DFT results

| Formula | System | Functional | Remark | Shortest Co-N distance from the solute [angstrom] | Shortest Co-Cu distance from the solute [angstrom] | net Bader charge of the Co solute [e] | Local magnetic moment of the Co solute from Hirshfeld analysis [μB] | Atomic volume of the Co solute (Voronoi) [Å³] |
|---|---|---|---|---|---|---|---|---|
| Co at the coincidence interface of Cu(001) with TiN(001) | most stable site, one solute atom per 0.83 nm², matched at 13:9 surface cells, rotated by 33.7°, TiN strained by 1.5% and 1.5% | r2SCAN | an idealized interface, with no sites tried inside the TiN | 1.94 | 2.42 | 0.20 | 1.68 | 12.6 |